Simulation summary

formula, space group, system, theory, ΔE_f [eV]
Sc₄TiAs₅, I4/m, "neutral As vacancy defect (next to 4 Sc and 2 Ti), 40-atom cell, from the pure elements", MACE-MPA-0 (machine-learned potential), 2.69